Computed values

With harmonic transition-state theory on optB88-vdW//rev-vdW-DF2, we obtain for the elementary step HF* → F* + H* on O/Mo(110) (O precoverage 10.7 nm⁻²) (in-plane cell area 1.12 nm²) (remark: the same calculation in rev-vdW-DF2 missed its lab check on clean surfaces' barriers; the layer has a lower arrangement that the search missed) a lg(k_fwd/s⁻¹) at 200 °C of 5.7, a lg(k_fwd/s⁻¹) at 300 °C of 7.0, a lg(k_fwd/s⁻¹) at 400 °C of 7.9 and a log10(reaction probability per collision from the gas) at 300 °C, site blocking by the layer ignored of -4.7.
Calculations on the reaction Rh(acac)(cod)* → Rh(acac)* + cod* on Rh(111) (acac: acetylacetonate, cod: 1,5-cyclooctadiene) with harmonic transition-state theory on rev-vdW-DF2 (remark: this method missed its lab check on barriers; the path may rise further; only an estimate, as no saddle converged) yield a lg(k_fwd/s⁻¹) at 200 °C of -2.1, a lg(k_fwd/s⁻¹) at 300 °C of 0.7, a lg(k_fwd/s⁻¹) at 400 °C of 2.7, a log10(k_rev/s⁻¹) at 300 °C, per site at unit coverages of 5.4 and a reactive sticking coefficient at 300 °C (log10) of 0.0.
Calculations on dissociation of adsorbed SiHOH into SiOH* and H* on Si-terminated t-MoSi2(112) (tetragonal) with harmonic transition-state theory on rev-vdW-DF2 (remark: this method missed its lab check on barriers) yield a lg(k_fwd/s⁻¹) at 200 °C of 5.8, a lg(k_fwd/s⁻¹) at 300 °C of 6.9 and a lg(k_fwd/s⁻¹) at 400 °C of 7.8.
Calculations on H* transfer to an acac ligand of Cu(acac)2* giving Cu(acac)* + Hacac* on Cu(111) (Hacac: acetylacetone (enol), acac: acetylacetonate) with harmonic transition-state theory on r²SCAN+rVV10//rev-vdW-DF2 (remark: the same calculation in rev-vdW-DF2 missed its lab check on barriers; the saddle is only one stage's, and another may be higher; DFT didn't follow the whole path) yield a common logarithm of the rate constant of the forward reaction in s⁻¹ per site, at 200 °C and unit coverages of 3.8, a common logarithm of the rate constant of the forward reaction in s⁻¹ per site, at 300 °C and unit coverages of 5.3, a common logarithm of the rate constant of the forward reaction in s⁻¹ per site, at 400 °C and unit coverages of 6.4 and a log10(k_rev/s⁻¹) at 300 °C, per site at unit coverages of 7.3.